Computed values

Sr3Sc4O9 (R3) | HSE06 | minimum direct CB1–CB2 splitting near the CBM (HSE06, up to 5 eV) 0.67 eV
moissanite-6H (SiC) | HSE06 | minimum direct CB1–CB2 splitting near the CBM (HSE06, up to 5 eV) 0.00 eV
CaTi2SnO6 (Amm2) | HSE06 | minimum direct CB1–CB2 splitting near the CBM (HSE06, up to 5 eV) 1.05 eV
rhombohedral Al4C3 | HSE06 | minimum direct CB1–CB2 splitting near the CBM (HSE06, up to 5 eV) 1.49 eV